Simulation summary

Ac2CeRb3S6 (C2/m) / r2SCAN+rVV10 / Ac a-axis RMS displacement at 298 K: 0.086 angstrom / rms displacement of Ac along the b axis at 298 K: 0.086 angstrom / u_rms,∥c(Ac, 298 K): 0.106 angstrom / S a-axis RMS displacement at 298 K: 0.103 angstrom / rms displacement of S along the b axis at 298 K: 0.103 angstrom / u_rms,∥c(S, 298 K): 0.108 angstrom
Gd3(BO3)2F3 (C2/c) / r2SCAN / O a-axis RMS displacement at 298 K: 0.086 angstrom / rms displacement of O along the b axis at 298 K: 0.081 angstrom / u_rms,∥c(O, 298 K): 0.072 angstrom / F a-axis RMS displacement at 298 K: 0.097 angstrom / rms displacement of F along the b axis at 298 K: 0.099 angstrom / u_rms,∥c(F, 298 K): 0.113 angstrom